Simulation summary

ruthenium (Ru) (space group P63/mmc, no. 194), Mo_Ru-C_i pair, 96-site supercell, pair separation 2.06 Å, 4 common host neighbors, C coordinated by 5 Ru | r2SCAN | change in the relaxation volume on pairing: -0.2 Å³ | largest displacement of a host atom: 0.12 Å | Bader charge of Mo: 0.94 e | shortest Mo-Ru distance: 2.58 Å | displacement of Mo off the lattice site: 0.12 Å | Bader charge of C: -0.93 e